When Hf-substituted perovskite SrTiO3 (1 Hf on Ti sites per 4 formula units) ((111) film at +2% biaxial strain, space group P1, pseudocubic axes a ≤ b ≤ c) is calculated with r²SCAN+rVV10 (remark: this method missed its lab check; for one orientation of the dopants; the cell is polar, so this may be a frozen ferroelectric's response; r2SCAN+rVV10 missed a lab check of how strain shifts anatase's soft mode; omits the quantum motion that keeps real SrTiO3 non-polar), the soft-mode frequency along the a axis is 51 cm-1, the polar soft-mode frequency ωSM along b is 152 cm-1, the soft-mode frequency along the c axis is 159 cm-1, the Δε_soft/ε_ion along a is 0.15, the soft-mode fraction of the ionic dielectric constant along b is 0.20 and the soft-mode fraction of the ionic dielectric constant along c is 0.22.
When rutile TiO2 with 1 Sn for Ti in 8 formula units ((001) film at -2% biaxial strain, space group Immm, the ideal rutile cell's axes a ≤ b) is calculated with LDA (remark: the same calculation in r2SCAN+rVV10 missed its lab check; functionals give different space groups; r2SCAN+rVV10 missed a lab check of how strain shifts anatase's soft mode; undoped rutile TiO2 comes out much too soft), the soft-mode frequency along the a axis is 50 cm-1, the polar soft-mode frequency ωSM along b is 50 cm-1, the soft-mode frequency along the c axis is 91 cm-1, the Δε_soft/ε_ion along a is 0.50, the soft-mode fraction of the ionic dielectric constant along b is 0.50 and the soft-mode fraction of the ionic dielectric constant along c is 0.50.
When Zr-doped rutile TiO2 (1 Zr replacing Ti in 8 formula units) ((110) film at -2% biaxial strain, space group Imm2, the ideal rutile cell's axes a ≤ b) is calculated with PBEsol (remark: the same calculation in r2SCAN+rVV10 missed its lab check; for one orientation of the dopants; r2SCAN+rVV10 missed a lab check of how strain shifts anatase's soft mode; undoped rutile TiO2 comes out much too soft), the soft-mode frequency along the a axis is 74 cm-1, the polar soft-mode frequency ωSM along b is 74 cm-1, the soft-mode frequency along the c axis is 189 cm-1, the Δε_soft/ε_ion along a is 0.11, the soft-mode fraction of the ionic dielectric constant along b is 0.11 and the soft-mode fraction of the ionic dielectric constant along c is 0.92.
When perovskite SrHfO3 with 1 Ga for Hf and 1 Nb for Hf in 8 formula units (lowest arrangement found, stress-free, space group P-1, pseudocubic axes a ≤ b ≤ c) is calculated with PBEsol (remark: the same calculation in r2SCAN+rVV10 missed its lab check), the soft-mode frequency along the a axis is 129 cm-1, the polar soft-mode frequency ωSM along b is 179 cm-1, the soft-mode frequency along the c axis is 163 cm-1, the Δε_soft/ε_ion along a is 0.08, the soft-mode fraction of the ionic dielectric constant along b is 0.17 and the soft-mode fraction of the ionic dielectric constant along c is 0.14.